- TiNb3 [P4/mmm, No. 123]: r²SCAN mean Bader charge (Ti) 0.85 e, mean Bader charge (Nb) -0.28 e
- Ba2NiRhO6 [Fm-3m, No. 225]: r²SCAN+U mean Bader charge (Ba) 1.60 e, mean Bader charge (Ni) 1.41 e, mean Bader charge (Rh) 1.93 e, mean Bader charge (O) -1.09 e
- HgBiAs [Cmcm, No. 63]: r²SCAN+rVV10 mean Bader charge (Hg) -0.06 e, mean Bader charge (Bi) 0.59 e, mean Bader charge (As) -0.53 e
- MgFePt6 [P4/mmm]: r²SCAN mean Bader charge (Mg) 1.66 e, mean Bader charge (Fe) 1.06 e, mean Bader charge (Pt) -0.45 e